First-principles data

Ra2CaUO6 (space group C2/m, monoclinic) by r²SCAN -> electrons per atom (filled shells, U 6d) 1.9, band centre from the valence band top (filled shells, U 6d) -2.74 eV, electrons per atom (filled shells, U 5f) 2.5, band centre from the valence band top (filled shells, U 5f) -1.60 eV, electrons per atom (filled shells, O 2p) 4.9, band centre from the valence band top (filled shells, O 2p) -1.60 eV